- CNTi2 (I41/amd), vacancy-mediated Sc diffusion, ordered alloy, substitutional on the Ti site, paired with a Ti vacancy: optB86b-vdW on r²SCAN geometries (remark: not checked against measurements) impurity–vacancy binding energy (positive if attractive) 0.00 eV
- B2Zr (P6/mmm), vacancy-mediated vanadium diffusion, substitutional on the Zr site, paired with V_Zr: r2SCAN meta-GGA (remark: not checked against measurements; may not be converged with the cell's size) impurity–vacancy binding energy (positive if attractive) 0.31 eV
- RuSi (Pm-3m), Fe migration by the vacancy mechanism, on Ru's site, paired with a vacancy of Ru: r2SCAN meta-GGA (remark: not checked against measurements) impurity–vacancy binding energy (positive if attractive) 0.10 eV
- CHf (Fm-3m), vacancy-mediated Ca diffusion, substitutional on the Hf site, paired with V_Hf: optB86b-vdW on r²SCAN geometries (remark: not checked against measurements) impurity–vacancy binding energy (positive if attractive) 1.49 eV
- NZr (Fm-3m), vacancy-mediated Sc diffusion, substitutional on the Zr site, paired with V_Zr: r2SCAN meta-GGA (remark: not checked against measurements) impurity–vacancy binding energy (positive if attractive) 0.01 eV
- AlRh (Pm-3m), vacancy-mediated Zn diffusion, substitutional on the Rh site, paired with V_Rh: PBEsol on r²SCAN geometries (remark: not checked against measurements) impurity–vacancy binding energy (positive if attractive) 0.14 eV
- RhSi (Pnma), vacancy-mediated Co diffusion, replacing rhodium, paired with a rhodium vacancy, b the shortest and c the longest axis: PBEsol on r²SCAN geometries (remark: not checked against measurements) impurity–vacancy binding energy (positive if attractive) 0.11 eV
- Ni2Al3 (P-3m1), Zr migration by the vacancy mechanism, on Al's site, paired with a vacancy of Al: RPBE on r²SCAN geometries (remark: not checked against measurements; the host rearranges differently round the pair and the lone vacancy; in the lowest pair an atom of Ni has filled the Al vacancy and left its own site empty) impurity–vacancy binding energy (positive if attractive) 0.79 eV
- CZr (Fm-3m), vacancy-mediated Os diffusion, substitutional on the Zr site, paired with V_Zr: RPBE on r²SCAN geometries (remark: not checked against measurements) impurity–vacancy binding energy (positive if attractive) 2.10 eV
- VN (P-6m2), Rh migration by the vacancy mechanism, on V's site, paired with a vacancy of V: r2SCAN meta-GGA (remark: not checked against measurements) impurity–vacancy binding energy (positive if attractive) 0.71 eV
- AlOs (Pm-3m), vacancy-mediated Rh diffusion, substitutional on the Al site, paired with V_Al: optB86b-vdW on r²SCAN geometries (remark: not checked against measurements; a lower, disordered structure isn't counted; in the lowest pair an atom of Os has filled the Al vacancy and left its own site empty) impurity–vacancy binding energy (positive if attractive) 0.89 eV
- TaSi2 (P6222), Sc migration by the vacancy mechanism, on Ta's site, paired with a vacancy of Ta: PBEsol on r²SCAN geometries (remark: not checked against measurements) impurity–vacancy binding energy (positive if attractive) 0.12 eV
- RuTi (Pm-3m), Ge migration by the vacancy mechanism, on Ru's site, paired with a vacancy of Ru: RPBE on r²SCAN geometries (remark: not checked against measurements) impurity–vacancy binding energy (positive if attractive) 0.24 eV
- AlMo3 (Pm-3n), vacancy-mediated La diffusion, substitutional on the Mo site, paired with V_Mo: r2SCAN meta-GGA (remark: not checked against measurements) impurity–vacancy binding energy (positive if attractive) 3.02 eV
- Al2Au (Fm-3m), vacancy-mediated Hf diffusion, substitutional on the Al site, paired with V_Al: r2SCAN meta-GGA (remark: not checked against measurements) impurity–vacancy binding energy (positive if attractive) 0.11 eV
- Al3Nb (I4/mmm), vacancy-mediated Os diffusion, substitutional on the Al site, paired with V_Al: optB86b-vdW on r²SCAN geometries (remark: not checked against measurements) impurity–vacancy binding energy (positive if attractive) 0.12 eV
- B2Hf (P6/mmm), vacancy-mediated Ni diffusion, substitutional on the Hf site, paired with V_Hf: PBEsol on r²SCAN geometries (remark: not checked against measurements; may not be converged with the cell's size) impurity–vacancy binding energy (positive if attractive) -0.28 eV
- Si2Zr (Cmcm), vacancy-mediated Y diffusion, on Zr's site, paired with a Zr vacancy, axes c < a < b: RPBE on r²SCAN geometries (remark: not checked against measurements) impurity–vacancy binding energy (positive if attractive) -0.02 eV
- Al3Ru2 (I4/mmm), vacancy-mediated Ti diffusion, substitutional on the Al site, paired with V_Al: RPBE on r²SCAN geometries (remark: not checked against measurements; a lower, disordered structure isn't counted) impurity–vacancy binding energy (positive if attractive) -0.01 eV
- Al3Sc (Pm-3m), vacancy-mediated Bi diffusion, substitutional on the Al site, paired with V_Al: PBEsol on r²SCAN geometries (remark: not checked against measurements) impurity–vacancy binding energy (positive if attractive) 0.57 eV
- Ti2AlC (P63/mmc), Zr migration by the vacancy mechanism, on Al's site, paired with a vacancy of Al: RPBE on r²SCAN geometries (remark: not checked against measurements) impurity–vacancy binding energy (positive if attractive) 0.02 eV
- CNb (Fm-3m), vacancy-mediated Ge diffusion, substitutional on the Nb site, paired with V_Nb: r2SCAN meta-GGA (remark: not checked against measurements) impurity–vacancy binding energy (positive if attractive) 0.01 eV
- HfN (Fm-3m), vacancy-mediated Pd diffusion, substitutional on the N site, paired with V_N: optB86b-vdW on r²SCAN geometries (remark: not checked against measurements) impurity–vacancy binding energy (positive if attractive) 0.04 eV
- AlNTi2 (P63/mmc), vacancy-mediated Sb diffusion, substitutional on the Al site, paired with V_Al: optB86b-vdW on r²SCAN geometries (remark: not checked against measurements) impurity–vacancy binding energy (positive if attractive) 0.40 eV
- N3Nb4 (I4/mmm), vacancy-mediated Na diffusion, substitutional on the Nb site, paired with V_Nb: RPBE on r²SCAN geometries (remark: not checked against measurements) impurity–vacancy binding energy (positive if attractive) -0.01 eV
- TaB2 (P6/mmm), Cr migration by the vacancy mechanism, on Ta's site, paired with a vacancy of Ta: r2SCAN meta-GGA (remark: not checked against measurements; the ideal crystal is unstable in this method) impurity–vacancy binding energy (positive if attractive) -0.01 eV
- AlN2Ti (I41/amd), vacancy-mediated Cd diffusion, ordered alloy, substitutional on the N site, paired with a N vacancy: r2SCAN meta-GGA (remark: not checked against measurements) impurity–vacancy binding energy (positive if attractive) 1.54 eV
- AlCTa2 (P63/mmc), vacancy-mediated vanadium diffusion, substitutional on the Al site, paired with V_Al: r2SCAN meta-GGA (remark: not checked against measurements) impurity–vacancy binding energy (positive if attractive) -0.05 eV
- CTa2 (P-3m1), vacancy-mediated Sn diffusion, substitutional on the Ta site, paired with V_Ta: optB86b-vdW on r²SCAN geometries (remark: not checked against measurements) impurity–vacancy binding energy (positive if attractive) 1.36 eV
- NiAl (Pm-3m), V migration by the vacancy mechanism, on Al's site, paired with a vacancy of Al: RPBE on r²SCAN geometries (remark: not checked against measurements; in the lowest pair an atom of Ni has filled the Al vacancy and left its own site empty) impurity–vacancy binding energy (positive if attractive) 0.12 eV
- AlSc (Pm-3m), vacancy-mediated Li diffusion, substitutional on the Sc site, paired with V_Sc: PBEsol on r²SCAN geometries (remark: not checked against measurements) impurity–vacancy binding energy (positive if attractive) 0.02 eV
- Si2W (I4/mmm), vacancy-mediated Cd diffusion, substitutional on the Si site, paired with V_Si: optB86b-vdW on r²SCAN geometries (remark: not checked against measurements; may not be converged with the cell's size) impurity–vacancy binding energy (positive if attractive) -0.03 eV